DFT results

Compound	Space group	Case	Functional	Remark	Result
zinc-blende InP	No. 216	Bi_In	r²SCAN+rVV10 with HSE06 band edges	a further charge may be stable; a charge may not be stable	upper limit of the stable charge-state range 2 e
α-GeTe	R3m	interstitial C	HSE06	a lower state may be missing; this method missed its lab check	upper limit of the stable charge-state range 0.00 e; q_min (lowest stable charge state) -2 e
wurtzite GaN	P63mc	Mg on Ga's site	DD-RSH-CAM	a further charge may be stable; this method missed its lab check	upper limit of the stable charge-state range 0.00 e; q_min (lowest stable charge state) -1 e
α-quartz SiO2	P3221	interstitial Pd	DD-RSH-CAM	a lower state may be missing; this method missed its lab check	upper limit of the stable charge-state range 2 e; q_min (lowest stable charge state) -2 e
tausonite (O3SrTi)	-	In_Sr	r²SCAN with HSE06 band edges	a further charge may be stable; this method missed its lab check	upper limit of the stable charge-state range 1 e; q_min (lowest stable charge state) -1 e
triclinic HfO4Zr	No. 2	W_Zr, alloy with ordered site occupancies	HSE06	-	upper limit of the stable charge-state range 2 e; q_min (lowest stable charge state) -1 e
ferroelectric orthorhombic HfO2	-	Al_Hf	HSE06	not checked against measurements	upper limit of the stable charge-state range 1 e; q_min (lowest stable charge state) -1 e
In3AlAs4	P-43m	interstitial Mg, an ordered alloy	r²SCAN+rVV10 with HSE06 band edges	a further charge may be stable; a lower state may be missing	upper limit of the stable charge-state range 2 e; q_min (lowest stable charge state) 0.00 e
monoclinic Ga2O3	-	substitutional vanadium impurity at the Ga site, 4i site, CN = 6 (O), mean d = 2.00 Å	DD-RSH-CAM	this method missed its lab check	upper limit of the stable charge-state range 2 e
GaSb-I	-	F_i	DD-RSH-CAM	a lower state may be missing; this method missed its lab check	upper limit of the stable charge-state range 1 e; q_min (lowest stable charge state) -1 e
tetragonal rutile O2Sn	-	K_Sn	DD-RSH-CAM	-	upper limit of the stable charge-state range 1 e; q_min (lowest stable charge state) -3 e
cubic Cu2O	No. 224	Ni_Cu	HSE06	this method missed its lab check	upper limit of the stable charge-state range 1 e
cubic MgO	No. 225	Be_Mg	r²SCAN with HSE06 band edges	-	upper limit of the stable charge-state range 1 e; q_min (lowest stable charge state) 0.00 e
greenockite (CdS)	-	Cl_i	r²SCAN+rVV10 with HSE06 band edges	a lower state may be missing; a further charge may be stable	upper limit of the stable charge-state range 1 e; q_min (lowest stable charge state) -1 e
zinc-blende BP	No. 216	Ti_B	HSE06	a further charge may be stable; this method missed its lab check	upper limit of the stable charge-state range 1 e; q_min (lowest stable charge state) 0.00 e
cubic Dy2O3	No. 206	F_O	HSE06	a further charge may be stable; this method missed its lab check	upper limit of the stable charge-state range 1 e; q_min (lowest stable charge state) 0.00 e